Computed values

At the PBE0@PBE level, Pb₄Zr₂Sb₂O₁₃ (Imm2) (-3.6% uniaxial strain along [100], other dimensions held) shows a calculated Eg (direct) of 4.084 eV.
According to GW (G0W0 from PBE), Al₄PAs₃ (Pmm2) (+1% biaxial strain in the (001) plane) has a calculated Eg (direct) of 1.941 eV.
According to DFT-LDA, AgCuZrS₃ (Cmcm) (on the lattice of KCuZrS3) (remark: doubtful: the gap is so narrow that the bands may be crossed or inverted) has a calculated Eg (direct) of 0.208 eV.
At the GGA-PBEsol level, HLuO₂ (Pa3̄) shows a calculated Eg (direct) of 4.621 eV.
According to GW (G0W0 from LDA), zinc-blende gallium phosphide (F4̄3m) has a calculated Eg (direct) of 2.335 eV. As measured, it has a smallest direct gap of 2.78 eV (zincblende, 300 K, at zone centre).
At the GGA-PBEsol level, a sheet of WSSe shows a calculated Eg (direct) of 1.706 eV.
At the HSE06@PBE level, SnSi₅C₆ (P3m1) shows a calculated Eg (direct) of 3.538 eV.
According to DFT-LDA, 21R-silicon carbide (R3m) has a calculated Eg (direct) of 2.975 eV. Experiment gives SiC (3C, F-43m) a smallest direct gap of 6.0 eV (298 K).